First-principles data

a shorted PbZr$_{0.5}$Ti$_{0.5}$O$_3$-based FeCAP (P4mm phase, (001) orientation) with Ag(001) electrodes (16 cation planes thick, ending in (Zr,Ti)O2 below and PbO above, ordered alloy, fcc Ag strained to fit the film, single domain) was studied in r2SCAN+rVV10 (remark: not checked against measurements), where its minimum in-plane principal strain applied to the electrode to match the film (positive for tension) equals -2.4 % and its algebraically larger principal strain of the electrode made commensurate with the film (compression negative) equals -2.4 %.
a wurtzite-type Zn$_{0.67}$Mg$_{0.33}$O(0001) capacitor with C-terminated TiC(111) electrodes at zero bias (single-domain film 8 cation planes thick, less abundant cation ordered in zigzag chains, TiC in the rock-salt structure strained to match the film) was studied in r2SCAN+rVV10 (remark: not checked against measurements), where its minimum in-plane principal strain applied to the electrode to match the film (positive for tension) equals 6.0 % and its algebraically larger principal strain of the electrode made commensurate with the film (compression negative) equals 6.1 %.
Within r2SCAN+rVV10, a wurtzite Al$_{0.75}$Y$_{0.25}$N(0001) film sandwiched between two W(110) electrodes under short-circuit boundary conditions (8-cation-plane film, ordering with zigzag chains of the rarer cation, bcc W electrodes strained to the film lattice, single-domain polarization) (remark: not checked against measurements) is found to have a minimum in-plane principal strain applied to the electrode to match the film (positive for tension) of -5.4 % and an algebraically larger principal strain of the electrode made commensurate with the film (compression negative) of 1.9 %.